DFT results

When tetragonal ordered MgSe0.2S0.8 (space group I4/mmm) is calculated with r2SCAN+rVV10, the shear modulus G is 56 GPa and the elastic modulus (E) is 136 GPa.
We ran DFT-r2SCAN on tetragonal Ag4GeO4 (space group P4_2/n) and found that its shear modulus G is 10 GPa and its elastic modulus (E) is 29 GPa.
When rhombohedral MnO6Ti2Zn (space group R3) is calculated with r2SCAN+U, the shear modulus G is 65 GPa and the elastic modulus (E) is 175 GPa.
We ran r2SCAN+U on Sr3Fe2MoO9 (space group P21/c) and found that its shear modulus G is 84 GPa and its elastic modulus (E) is 213 GPa.
When orthorhombic BCaIr (space group Pnma) is calculated with DFT-r2SCAN, the shear modulus G is 20 GPa and the elastic modulus (E) is 55 GPa.
When tetragonal Al8CeMn4 (space group I4/mmm) is calculated with DFT-r2SCAN, the shear modulus G is 78 GPa and the elastic modulus (E) is 180 GPa.
We ran DFT-r2SCAN on Sc2Co2Ni15 (space group R-3m) and found that its shear modulus G is 89 GPa and its elastic modulus (E) is 229 GPa.
When monoclinic Ge6Pt4Y3 (space group P2_1/m) is calculated with DFT-r2SCAN, the shear modulus G is 41 GPa and the elastic modulus (E) is 111 GPa.
When BaCu3Sn4O12 (space group Im-3) is calculated with r2SCAN+U, the shear modulus G is 97 GPa and the elastic modulus (E) is 251 GPa.
We ran DFT-PBEsol on orthorhombic AlC2Ti4 (space group Cmcm) and found that its shear modulus G is 112 GPa and its elastic modulus (E) is 276 GPa.
When monoclinic CuKTe3Zr (space group P2_1/m) is calculated with DFT-r2SCAN, the shear modulus G is 11 GPa and the elastic modulus (E) is 30 GPa.
When LaZrIr (space group P4/nmm) is calculated with DFT-PBEsol, the shear modulus G is 17 GPa and the elastic modulus (E) is 50 GPa.